r²SCAN predicts that SrCu2Te2 in I4/mmm (-2.4% uniaxial strain along [100]) has an energy relative to the unstrained cell of 4.241 meV/atom and a uniaxial stress, positive in tension of -2.342 GPa. optB86b-vdW predicts that TeSe2 in C2/m (-1% uniaxial strain along [001]) (remark: doubtful: it relaxed to a cell whose proportions differ from the given one's by over 8%) has an energy relative to the unstrained cell of 0.393 meV/atom and a uniaxial stress, positive in tension of -0.482 GPa. r²SCAN gives Sc4PSe3 in Pm-3m, #221 (ε_biax = -1% in the (111) plane) an energy relative to the unstrained cell of 1.885 meV/atom and a mean in-plane stress, positive in tension of -1.542 GPa. HISS gives manganese gallium germanide (MnGaGe) in P4/nmm, #129 (ε_biax = -3.6% in the (100) plane) (remark: doubtful) an energy relative to the unstrained cell of 23.48 meV/atom and a mean in-plane stress, positive in tension of -6.350 GPa. PET-OMat-S (machine-learned potential) gives intermetallic LaPdCuZn in R3m, #160 (-3.6% biaxial strain in (11-20), no Poisson relaxation) an energy relative to the unstrained cell of 28.11 meV/atom and a mean in-plane stress, positive in tension of -6.754 GPa. r²SCAN gives GaAlSSe2 in Cc (-3% biaxial strain in the (001) plane) an energy relative to the unstrained cell of 12.98 meV/atom and a mean in-plane stress, positive in tension of -3.117 GPa. GGA-PBEsol gives KMgPCl6 in P312, #149 (+3.6% biaxial strain in (10-10), no Poisson relaxation) an energy relative to the unstrained cell of 7.881 meV/atom and a mean in-plane stress, positive in tension of 1.177 GPa. optB88-vdW gives ilmenite-type lithium niobate in R-3, #148 (ε_biax = -2% in the (11-20) plane) an energy relative to the unstrained cell of 4.629 meV/atom and a mean in-plane stress, positive in tension of -3.353 GPa.